compound; space group; system; functional; remark; result
clean W(110); -; reaction benzotriazole → C6H5N3* (with its ring open), surface cell area 1.13 nm²; r²SCAN+rVV10; -; "N-N separation in the transition state, bond broken in the reaction 1.84 angstrom; minimum possible magnitude of the transition state's imaginary frequency 451 cm⁻¹; ZPE correction to the transition-state energy, relative to the separated reactants -0.18 eV"
1.56 at.% Ga-substituted Ge (Fd-3m, impurity density 6.8×10²⁰ cm⁻³); -; periodic dopants in charge state q = 0, undoped lattice parameters from r2SCAN, w/o SOC, CB edge taken as Ec(L); TASK on r²SCAN geometries; not checked against measurements; "conduction valley offset ΔEΓ from the band edge (undoped host) -0.077 eV; change in Γ-valley energy upon doping, measured from the conduction band edge 0.022 eV; energy of the Δ valley (0.81 of the way from Γ to X) above the conduction band minimum in the undoped host 0.439 eV; Δ-valley shift with respect to the CB edge due to doping (valley at 0.81 of Γ→X) -0.015 eV"
oxygen vacancy in an O-excess (5.6 nm⁻²) stack of monoclinic HfO₂(010) between Mo(110) electrodes; -; in m-HfO₂, 4.3 Å from the outermost atomic plane of the electrode at interface 2, coordinated by 4 Hf, 9.4×10¹³ cm⁻²; HSE06 hybrid DFT; "one site in one model; only metastable here; unstable Bader basins"; number of electrons transferred from the defect to the electrode (Bader) 0.02
reaction P(NH₂)₃(g) + e⁻ → P(NH₂)₂⁺(g) + NH₂(g) + 2e⁻; -; -; CCSD(T)//ωB97X-D3(BJ); not checked against measurements; Eth (thermochemical, 0 K) 9.53 eV
clean Ru(0001); -; "reaction RuCpEt(CO)2 → C9H9O2Ru* + H* (by C-H scission; RuCpEt(CO)2 = dicarbonyl(cyclopentadienyl)(ethyl)ruthenium) at a full inhibitor layer of butanethiol (bound by BuSH → C4H9S* + ½ H2; 5.7 per nm²), less one molecule per cell,, surface cell area 1.57 nm²"; r²SCAN+rVV10; not checked against measurements; reaction energy to the adsorbed products, relative to the separated reactants 0.01 eV
Ga₂O₃ (amorphous); -; Ga atom (bonded to 5 O at 1.84 to 1.99 Å), pristine, quenched model 3; r2SCAN meta-GGA; "such values missed their lab check; a learned potential made the glass"; "⁷¹Ga NMR quadrupolar coupling parameter C_Q -17.0 MHz; electric field gradient asymmetry parameter 0.40"
N_O defect in a-In-Ga-O (In/Ga = 3/1); -; O site originally coordinated by Ga (1.82 Å) and two In (2.23 and 2.24 Å); HISS; "a learned potential made the glass; not checked against measurements, and a related check on crystals missed; a single hole may be bound too weakly; one site in one model"; "charge-state transition level (+/0) under the CBM 0.94 eV; charge-state transition level (0/-) under the CBM 0.76 eV; charge-state transition level (+/0) referenced to the VBM 2.27 eV; charge-state transition level (0/-) referenced to the VBM 2.44 eV"
indium gallium zinc oxide; P2/m; Se dopant on an O site, Ga and Zn ordered in rows, charge +3, spin 1/2, on the O site with 1 Ga and 3 In at a mean 2.15 Å, about C1 symmetry, nucleus: Ga with 4 O at 1.81 to 1.93 Å and 1 Se at 2.63 Å, 2.63 Å from the atom with the most spin; DD-PBE0 on HSE06 geometries; "this charge is never the stable one; the isotropic part lacks core polarization"; "gallium-69 contact hyperfine constant -28.2 MHz; ⁶⁹Ga anisotropic hyperfine parameter b (A∥ = a + 2b) 2.68 MHz"
hydroxyl-terminated α-Al₂O₃(0001) at a bridging OH coverage of 15.3 nm⁻²; -; "surface O atom (bonded to 2 Al, and to Hf of the adsorbate; accepting an H bond from O; level with the adsorbate-free surface's top heavy atom) beside the adsorbed product of the step O-H* + Hf(NEt2)4 → O-Hf(NEt2)3* + HNEt2, adsorbate coverage of 0.73 per nm²"; r²SCAN ΔSCF on r²SCAN+rVV10 geometries; "its lab check passed, but had no case like this; the product may have lower forms"; "O 1s core ionization energy (relative to the vacuum level of the surface with no adsorbate, calibrated using one experimental peak) 533.50 eV; O 1s BE shift from the substrate signal -0.74 eV; initial-state O 1s chemical shift referenced to the substrate signal -0.53 eV; ΔBE_final(O 1s) vs. substrate peak -0.21 eV"
gaseous RhCl(CO)2; -; name: dicarbonylchlororhodium; ωB97X-D3(BJ); -; "Hirshfeld atomic charge of Rh 0.30 e; Hirshfeld atomic charge of Cl -0.32 e; lowest Hirshfeld charge on any carbonyl ligand -0.01 e; highest sum of the C and O Hirshfeld charges within one carbonyl ligand 0.03 e"
polar orthorhombic (Pca21) ZrO2 with Y on 3.12% of the cation sites, Sc on 3.12% of the cation sites and compensating vacancies on 1.56% of the O sites; -; stress-free, one quasi-random Zr30YScO63 cell, single domain, axis 1 the long one and 3 along the polarization as counted from fluorite; r²SCAN+rVV10; not checked against measurements; "elastic constant C44 81 GPa; elastic constant C55 81 GPa; elastic constant C66 114 GPa"
near-interface O vacancy in SiO₂/4H-SiC(11-20); -; 4.9 Å into the amorphous SiO2 from interface 1, at a site bonded to 2 Si, Fermi level at the VBM of 4H-SiC, against O2 molecules; HSE06 hybrid DFT; "one site in one model; not converged with the cell's size; not checked against measurements"; formation energy, charge state +2 2.56 eV